Task: estimate the r²SCAN+rVV10 result for a (13-41) slab of rhombohedral CdTe (space group R-3).
Answer: surface energy γ 0.28 J/m²

Task: estimate the DFT (r2SCAN) result for a (001) slab of monoclinic Ga5K12Ge7H41 (space group Pm).
Answer: surface energy γ 0.15 J/m²

Q: What does DFT (r2SCAN) give for orthorhombic Sn5Cr3Y2 (space group Ibam)?
A: The net magnetization is 0.00 μ_B/atom.

Q: What does r²SCAN+rVV10 give for orthorhombic IrScS3 (space group Pnma)?
A: The calculated VBM–CBM gap is 0.95 eV.

Q: What does r²SCAN+rVV10 give for tetragonal Ag2Fe3HfAs4 (space group P4mm)?
A: The cell volume per atom is 16.3 A^3/atom.

Q: What does DFT (r2SCAN) give for tetragonal SnZnV6 (space group I4_1/amd)?
A: The ΔH_f is -0.10 eV/atom.

Task: estimate the r²SCAN+D4 result for cubic S (space group Pa-3).
Answer: net magnetization 0.00 μ_B/atom

Task: estimate the hybrid DFT (HSE06) result for monoclinic MnCo4O8 (space group P2_1/c).
Answer: cell volume per atom 8.5 A^3/atom